Simulation summary

DFT-PBEsol gives a (110) slab of NiPt (about 8 Å thick ({100} on the underlying cubic axes)) a density of states N(E) averaged over approximately EF ± 0.2 eV of 1.647 states/eV per atom, a near-EF spin polarization of -44.01 % and a largest on-site spin moment of 0.742 Bohr magnetons.

vdW-DF-C09 predicts that a (10-10)-oriented surface of Ti₂Ga in P6₃/mmc (15.5 Å film) has a density of states N(E) averaged over approximately EF ± 0.2 eV of 1.386 states/eV per atom.

revPBE gives a (100)-oriented surface of PdNiSi₂ in Pmn2₁ (8.5 Å film) a density of states N(E) averaged over approximately EF ± 0.2 eV of 0.403 states/eV per atom.

DFT-PBEsol gives ZrVC₂ in R-3m a density of states N(E) averaged over approximately EF ± 0.2 eV of 0.435 states/eV per atom and an avg. Fermi velocity vF of 4.066 10⁵ m/s.

rev-vdW-DF2 predicts that a sheet of Fe2PCl in P4mm (3 layers) has a density of states N(E) averaged over approximately EF ± 0.2 eV of 0.675 states/eV per atom, a near-EF spin polarization of -21.20 % and a largest on-site spin moment of 2.161 Bohr magnetons.

DFT-PBE gives a (110)-oriented surface of MgTiCu₂ in P4/mmm (8.8 Å film) a density of states N(E) averaged over approximately EF ± 0.2 eV of 0.836 states/eV per atom and a largest on-site spin moment of 0.283 Bohr magnetons.

DFT-PBE gives a (010)-oriented surface of CoWP in Pnma (3.8 Å film) a density of states N(E) averaged over approximately EF ± 0.2 eV of 1.048 states/eV per atom.

DFT-PBEsol gives a (100)-oriented surface of rammelsbergite (nickel diarsenide) (9.5 Å film) a density of states N(E) averaged over approximately EF ± 0.2 eV of 0.334 states/eV per atom.

DFT-PBEsol predicts that rock-salt indium(III) nitride has a density of states N(E) averaged over approximately EF ± 0.2 eV of 0.021 states/eV per atom.

optB88-vdW gives a (0001)-oriented surface of dhcp palladium (11.3 Å film) a density of states N(E) averaged over approximately EF ± 0.2 eV of 2.364 states/eV per atom.

DFT-PBE predicts that the (0001) surface of Mn3Sn in P63/mmc (8.6 Å film) has a density of states N(E) averaged over approximately EF ± 0.2 eV of 1.071 states/eV per atom, a near-EF spin polarization of -10.68 % and a largest on-site spin moment of 2.955 Bohr magnetons.

DFT-PBE gives a (100)-oriented surface of LaCuSbO in P4/nmm (6.1 Å film) a density of states N(E) averaged over approximately EF ± 0.2 eV of 0.114 states/eV per atom.